formula; symmetry; system; functional; remark; a_iso(⁶⁷Zn) [MHz]; ⁶⁷Zn anisotropic hyperfine constant b (A∥ = a + 2b) [MHz]
zincite (ZnO); -; Zn monovacancy, charge 0, spin 1, about Cs symmetry, nucleus: Zn with 4 O at 1.94 to 2.00 Å, 2.0 Å from the atom with the most spin, mean of 2 alike, the lower in isotropic coupling's size of 2 such; HSE06; the isotropic part lacks core polarization; -8.91; -0.81
monoclinic ZnGaInO4; P2/m, #10; Ga monovacancy paired with Sn substituting for In, Ga and Zn ordered in rows, charge -1, spin 1/2, on the In site with 6 O at a mean 2.19 Å, about C1 symmetry, nucleus: Zn with 4 O at 1.95 to 2.01 Å, 1.98 Å from the atom with the most spin; r²SCAN on HSE06 geometries; the isotropic part lacks core polarization; -19.6; -2.55